Computed values

aqueous [Cr(C2H4NO2)(H2O)4]²⁺ ion, octahedral, quartet, ligand bound by 1 amine N and 1 carboxyl O; ligand, in any protonation state: glycinate
functional: ωB97M-V/SMD//B3LYP-D4 with 12 explicit outer waters
total IAO charge on the outer water molecules: 0.68 e

the aqueous cleavage of the Ge-Si bond of GeH3-SiH3 (a cluster model of SiGe) by water, 3 further explicit waters, in pure water, direct path with no adduct
functional: LC-ωPBE-D3(BJ)/SMD//B3LYP-D4
remark: this method missed its lab check; in ωB97M-V/SMD it lies below a neighboring minimum, so is no barrier from that side
G(TS2, 2 H transfers) − G(separated reactants) at 25 °C: 184.0 kJ/mol

M-phase (P21/c) Hf0.5Zr0.5O2 (-101) film with 16 layers of metal ions and vacuum on both sides, Hf and Zr in alternate planes, bare
functional: r2SCAN+rVV10
remark: not checked against measurements
effective co-ordination number of cation layer 1, counting inwards from each face and averaging the two: 4.9
effective co-ordination number of cation layer 2, counting inwards from each face and averaging the two: 6.8
effective co-ordination number of cation layer 3, counting inwards from each face and averaging the two: 6.7
effective co-ordination number of cation layer 4, counting inwards from each face and averaging the two: 6.8
effective co-ordination number of cation layer 5, counting inwards from each face and averaging the two: 6.8
effective co-ordination number of cation layer 6, counting inwards from each face and averaging the two: 6.8

(CH3)3CNH2 adsorbed on the (0001) face of ruthenium with an existing adlayer of 2.5 acac/nm², 1.59 nm² cell, acac: acetylacetonate
functional: r2SCAN+rVV10//rev-vdW-DF2
remark: the same calculation in rev-vdW-DF2 missed its lab check on clean surfaces
ΔE_ads (negative for stable adsorption): -1.08 eV

reaction MoCl* → Mo* + Cl* on Si-terminated tetragonal MoSi2(112) precovered with 7.3 Si per nm², 1.24 nm² cell
functional: RPBE//rev-vdW-DF2
remark: the saddle has no imaginary mode on a rigid slab; the surface itself rearranges; the layer rearranges into a higher form than its reference, and a lower one may exist; the search may have missed a lower arrangement of the layer
change in apparent activation energy relative to the clean surface, both measured from the gas phase: -0.51 eV

natively oxidised tungsten (modelled by amorphous WO3 with 4.1 OH per square nanometre) against amorphous HfO2 with 6.7 OH per square nanometre, initial uptake of tetrakis(dimethylamido)hafnium after the inhibitor bis(dimethylamino)dimethylsilane (100 Pa; a full layer wherever it stays), precursor at 10 Pa
functional: transition-state theory on r2SCAN+rVV10 (no better than guessing on published processes)
remark: this method missed its lab check on sticking probabilities; first steps on ideal surfaces, not a film's selectivity; one patch of a glass that a learned potential made; the limits are for a further step that takes 1 s or no time; this approach missed its lab check on selectivity; uptake on HfO2 is rough; uptake on oxidised W is rough
lower limit of log10(uptake rate on oxidized W / uptake rate on HfO2) at 150 °C: -8.4
lower limit of log10(uptake rate on oxidized W / uptake rate on HfO2) at 250 °C: -6.5
lower limit of log10(uptake rate on oxidized W / uptake rate on HfO2) at 350 °C: -5.1
upper bound of the log10 uptake-rate ratio of oxidised W to HfO2 at 150 °C: -3.2
upper bound of the log10 uptake-rate ratio of oxidised W to HfO2 at 250 °C: -2.2
upper bound of the log10 uptake-rate ratio of oxidised W to HfO2 at 350 °C: -1.5

N on O's site in amorphous In-Ga-Zn oxide (In:Ga:Zn = 2:1:2), charge -1, as a nitride ion, with N bonded to Ga at 1.82 Å, Ga at 1.95 Å, Zn at 2.05 Å, In at 2.19 Å
functional: r2SCAN
remark: a learned potential made the glass
highest defect-mode frequency in the harmonic, fixed-host approximation: 776 cm^-1
Bader charge on that N atom: -1.58 e

rutile SnO2 (space group P42/mnm), tin-site titanium (TiSn), charge +1, spin 1/2, about C2v symmetry, nucleus: Ti with 6 O at 1.85 to 2.21 Å, part of the defect, 2.21 Å from the atom with the most spin
functional: HSE06
integrated spin magnetization in the atom's Voronoi volume: -0.020 electrons
site-projected net spin of s character (PAW sphere): -0.001 electrons
p-orbital spin population in the atom's PAW sphere: -0.002 electrons
d-projected spin magnetization within the atom's PAW sphere: -0.017 electrons

hydroxylated monoclinic HfO2(-111), with 2.3 terminal OH and 2.3 bridging OH per nm², O atom (in CHO2; bonded to C, and to Hf of the surface; one of 2 alike) of reacted HCOOH (split into CHO2 (on Hf) and H (on O)), coverage 0.76 per nm²
functional: r2SCAN ΔSCF on r2SCAN+rVV10 geometries
remark: its lab check passed, but had no case like this; other products may be lower
O 1s XPS binding energy referred to the vacuum level of the surface before adsorption and calibrated to a single measured peak: 537.49 eV
binding energy offset of the oxygen 1s photoemission peak from the substrate's own peak: 2.28 eV
initial-state O 1s chemical shift referenced to the substrate signal: 1.08 eV
final-state component of the O 1s CLS (referenced to the substrate line): 1.20 eV

amorphous gallium zinc oxide (1:1 Ga:Zn) with one O replaced by N, at an O site originally bonded to Ga at 1.92 Å, Ga at 1.96 Å, Zn at 2.00 Å, Zn at 2.21 Å
functional: HISS
remark: a learned potential made the glass; not checked against measurements, and a related check on crystals missed; a single hole may be bound too weakly; one site in one model
U_eff: 0.32 eV

the aqueous cleavage of the Si-O bond of Si(OH)3-OAl(OH)3⁻ (a cluster model of a silicate of Al) by H3PO4, 3 further explicit waters, etchant at 1 mol/L, associative path
functional: r2SCAN-D4/SMD//B3LYP-D4
remark: this method missed its lab check; includes the metal's uptake of water; the metal may hold too few waters; forms with a further bridge, which can be much lower, were left out
product-complex free energy at 25 °C, referenced to the free reactants: -18.5 kJ/mol

gas-phase dissociative electron attachment e⁻ + ScEtCl2 → ScEtCl + Cl⁻
functional: CCSD(T)//ωB97X-D3(BJ)
remark: not checked against measurements
Eth (thermochemical, 0 K): 1.99 eV

AlN, aluminum-site erbium (ErAl), with the pure elements as reservoirs
functional: rev-vdW-DF2 with HSE06 band edges
remark: not converged with the cell's size; the guest's 4f shell is frozen; not checked against measurements
defect formation enthalpy with the Fermi energy at midgap: 1.50 eV
defect charge state q (EF at midgap): 0.00 e

theta-Al2O3 (space group C2/m), N migration by the vacancy mechanism, path: the lowest for long-range travel along one line, on O's site, paired with a vacancy of O, charge +1
functional: PBEsol
remark: a rival form or path lies close; not checked against measurements
ΔP_min, lowest principal value of the transition-state elastic dipole tensor less the orientational average of the ground-state one (P > 0 for expansion): -21.1 eV
intermediate principal component of the activation elastic dipole, saddle point minus orientation-averaged ground state (positive if it expands the crystal): 7.1 eV
largest eigenvalue of ΔPij = Pij(saddle) − ⟨Pij(ground state)⟩ averaged over orientations (positive for lattice expansion): 10.8 eV

an O vacancy with added S near the interface of amorphous Al2O3 on amorphous InGaZnO4, 1.2 Å into the amorphous Al2O3 from interface 1
functional: HSE06
remark: one site in one model; shallow levels aren't counted
equilibrium charge state for EF = E_VBM of a-InGaZnO4: 2 e
stable charge state at the CBM of amorphous InGaZnO4: 0.00 e

amorphous gallium zinc oxide (1:5 Ga:Zn) with one O replaced by F, at an O site originally bonded to Ga at 1.81 Å, Zn at 1.86 Å, Zn at 1.92 Å, Fermi level at the conduction band minimum, against ½F2 and ½O2
functional: r2SCAN
remark: a learned potential made the glass; not checked against measurements; one site in one model; in a larger cell the conduction band may take its electrons; the ion has left its site, so it's more like an interstitial near a neutral vacancy
formation energy in charge state -1: 0.04 eV

BN (space group F-43m), interstitial O
functional: HSE06
remark: a lower state may be missing; a charge may not be stable; this method missed its lab check
lowest stable charge state: -2 e

clean Mo(110) surface, tricarbonyl(cycloheptatriene)molybdenum adsorbed on a full inhibitor layer of butylphosphonic acid (bound by BuPO3H2 → PC4H10O3* + ½ H2; 5.9 per nm²), 1.54 nm² cell, gas at 10 Pa
functional: transition-state theory on optB88-vdW//r2SCAN+rVV10
remark: not checked against measurements; with estimated vibrations
log10 of the equilibrium site occupancy (fraction of sites) by the intact molecule at 250 °C, neglecting reactions: -8.8

Al-terminated θ-CuAl2(110) / 1 atomic plane of rock-salt TiN(001) / Al-terminated θ-CuAl2(110) junction, listed from the bottom up, matched at 5:12:5 surface cells, strained by up to 2.8%, each crystal's close-packed rows turned from the last one's by 16° then 16°
functional: r2SCAN
remark: an idealized interface
interplanar spacing across the interface between the lower CuAl2 and the TiN: 2.25 Å
shortest interfacial Al-N distance, bottom CuAl2 to TiN: 1.93 Å
shortest interfacial Al-Ti distance, bottom CuAl2 to TiN: 2.70 Å
shortest interfacial Cu-N distance, bottom CuAl2 to TiN: 2.11 Å
shortest interfacial Cu-Ti distance, bottom CuAl2 to TiN: 2.67 Å

fragmentation of a free SiS molecule into the Si⁻ anion and atomic sulfur upon electron capture
functional: B2GP-PLYP-D3(BJ)//ωB97X-D3(BJ)
remark: not checked against measurements
Eth (thermochemical, 0 K): 4.93 eV

reaction Rh(cod)(Cp)* → Rh(cyclo[CCHCHCHCH])(cod)* + H* on Rh(111) precovered with 10.2 H per nm², 1.57 nm² cell, cod: 1,5-cyclooctadiene
functional: harmonic transition-state theory on r2SCAN+rVV10//rev-vdW-DF2
remark: the same calculation in rev-vdW-DF2 missed its lab check on clean surfaces' barriers; the barrier may be too high, as the path starts above the reactants' lowest state; the slab's lower magnetic state isn't used; may be too fast, as any rise to the separated fragments isn't counted
log10 k_fwd (s⁻¹) at 200 °C: 9.5
log10 k_fwd (s⁻¹) at 300 °C: 10.2
log10 k_fwd (s⁻¹) at 400 °C: 10.6

reaction Ni(Me-amd)2* + H* → Ni(Me-amd)* + HMe-amd* on Al/Ni-terminated NiAl(110), HMe-amd: N,N'-dimethylacetamidine, Me-amd: N,N'-dimethylacetamidinate
functional: harmonic transition-state theory on optB88-vdW//rev-vdW-DF2
remark: the same calculation in rev-vdW-DF2 missed its lab check on barriers; the saddle is only one stage's, and another may be higher; DFT didn't follow the whole path
log₁₀(k1/s⁻¹), forward step, per site with θ = 1 for each adsorbed reactant, T = 200 °C: -0.5
log₁₀(k1/s⁻¹), forward step, per site with θ = 1 for each adsorbed reactant, T = 300 °C: 1.7
log₁₀(k1/s⁻¹), forward step, per site with θ = 1 for each adsorbed reactant, T = 400 °C: 3.3
log10 of the site-normalized backward rate constant in s⁻¹ at unit coverages, 300 °C: 6.8

gas-phase reaction GeH4 + HCOOH → GeH3OCHO + H2
functional: ωB97X-D3(BJ)
activation entropy at 298 K and 1 bar relative to the separated reactants on the singlet surface: -136.2 J/(mol K)
change in zero-point energy on going from the free reactants to the singlet transition state: -4.5 kJ/mol

isolated neutral Cu–Ba diatomic system, lowest electronic state found, spin-unrestricted
functional: scalar-relativistic MP2
remark: unlike r2SCAN's
twice the total spin projection (2S_z) at 0.45 Å: 5
twice the total spin projection (2S_z) at 0.7 Å: 1